Simulation summary

Calculations on monoclinic Al₂SSe₂ (space group Cc, No. 9) (under biaxial strain of -1% in the (010) plane) with DFT-r2SCAN (remark: without LO-TO splitting) yield a top optical phonon of 493 cm⁻¹. With DFT-HSE06, we obtain for orthorhombic Ba₄ZnCd (space group Cmmm, No. 65) (under biaxial strain of -4.5% in the (001) plane) (remark: without LO-TO splitting) a top optical phonon of 110 cm⁻¹. With PET-OMat-S (machine-learned potential), we obtain for orthorhombic CsMgCuSe₂ (space group Cmme, No. 67) (remark: without LO-TO splitting) a top optical phonon of 321 cm⁻¹. With DFT-r2SCAN, we obtain for rhombohedral AlBP₂ (space group R3m, No. 160) (remark: without LO-TO splitting) a top optical phonon of 712 cm⁻¹.